Simulation summary

When SrMo2O4 (I41/amd) is calculated with r2SCAN meta-GGA, the average volume per atom is 13 Å³/atom. When tetragonal Ti2ZrScP2 (#107) is calculated with TM, the average volume per atom is 16 Å³/atom.